Calculated properties

When Zr4Ta2C5 (No. 164) is calculated with r2SCAN meta-GGA, the D_calc is 8.89 g/cm3, the energy above the convex hull of competing phases is 77 meV per atom, the cohesive energy (E_coh) is 7.82 eV per atom and the density of states at the Fermi level is 0.36 per eV per atom.

When Ba2Pd5Au12 (R-3m) is calculated with r2SCAN meta-GGA, the D_calc is 14.19 g/cm3, the energy above the convex hull of competing phases is 3 meV per atom, the cohesive energy (E_coh) is 3.83 eV per atom and the density of states at the Fermi level is 0.29 per eV per atom.

We ran r2SCAN meta-GGA on GdCo2B2 (No. 139) and found that its D_calc is 8.21 g/cm3, its energy above the convex hull of competing phases is -65 meV per atom, its cohesive energy (E_coh) is 5.66 eV per atom and its density of states at the Fermi level is 0.33 per eV per atom.

We ran r2SCAN meta-GGA on Rh2NbGa (I4/mmm) and found that its D_calc is 10.40 g/cm3, its energy above the convex hull of competing phases is -33 meV per atom, its cohesive energy (E_coh) is 5.73 eV per atom and its density of states at the Fermi level is 0.35 per eV per atom.